otherwise chlorine-saturated 2×1 germanium (001) surface, band of the rock of SiH3 bonded to Ge (2 modes per cell) at the reacting site after the step SiH4(g) → SiH3* + H* (at the two atoms of one dimer (bare Ge and bare Ge)), cell area 2.6 nm²
functional: r2SCAN+rVV10
remark: the product may have lower forms
harmonic wavenumber (intensity-weighted mean): 515 cm-1
harmonic wavenumber with D in place of H: 380 cm-1

clean Mo(110) surface, band of the Al-C stretch of CH3 bonded to Al and Mo (mixed with the Mo-C stretch of CH3 bonded to Al and Mo; one mode per cell) at the reacting site after the step AlMe3 → AlMe2* + Me*, cell area 1.1 nm²
functional: rev-vdW-DF2
remark: such values missed their lab check in r2SCAN+rVV10; the product may have lower forms
harmonic wavenumber: 442 cm-1

NH2/H-terminated AlN(10-10) (one NH2 on each surface Al, one H on each surface N), band of the bend of NH bonded to three Al (the 2nd highest in wavenumber of 4 such; one mode per cell) at the reacting site after the step N-H* + HfCl4 → N-HfCl3* + HCl, cell area 0.9 nm²
functional: HSE06-D3(BJ)
remark: the product may have lower forms
harmonic wavenumber: 1020 cm-1

α-cristobalite SiO2(101) surface with 4.9 single silanol groups per nm², band of the wag of CH2 bonded to C and O (the lower in wavenumber of 2 such; one mode per cell) at the reacting site after the step O-HfCl3* + glycol → O-HfCl2(OCH2CH2OH)* + HCl (earlier: HfCl4 binds at O-H and loses Cl as HCl), cell area 1.6 nm²
functional: PBEsol
remark: such values missed their lab check in r2SCAN+rVV10; another conformer than in r2SCAN+rVV10; the product may have lower forms
harmonic wavenumber: 1320 cm-1

gallium(III) nitride (GaN), As_N-P_N, charge +1, C1 symmetry, local vibrational mode: the highest of 3, in a phonon gap
functional: PBEsol at r2SCAN's lattice
remark: its lab check passed, but had no case like this
harmonic wavenumber: 464 cm-1

H-saturated Si(100)-2×1 (two H per dimer, one on each Si), band of the bend of SiH bonded to three Si (8 modes per cell) at the reacting site after the step Si-H* + Hf(MeCp)2Me(OMe) → Si-Hf(MeCp)2(OMe)* + CH4, cell area 1.2 nm²
functional: rev-vdW-DF2
remark: the product may have lower forms
harmonic wavenumber (intensity-weighted mean): 598 cm-1

clean Ru(0001) surface, band of the skeletal bend at N bonded to two C and two Ru (mixed with the antisymmetric Ru-N stretch of N bonded to two C and two Ru; the 2nd highest in wavenumber of 3 such; one mode per cell) at the reacting site before the step NMe2* → MeN=CH2* + H* (earlier: NMe2 is adsorbed alone), cell area 1.0 nm²
functional: rev-vdW-DF2
remark: such values missed their lab check in r2SCAN+rVV10
harmonic wavenumber: 402 cm-1

hydroxylated monoclinic HfO2(-111), with 2.3 terminal OH and 2.3 bridging OH per nm², band of the symmetric In-C stretch of CH3 bonded to In (one mode per cell) at the reacting site after the step O-H* + InMe3 → O-InMe2* + CH4, 1.3 nm² cell
functional: PBEsol
remark: such values missed their lab check in r2SCAN+rVV10; another conformer than in r2SCAN+rVV10; noisy force constants; the product may have lower forms
harmonic wavenumber: 469 cm-1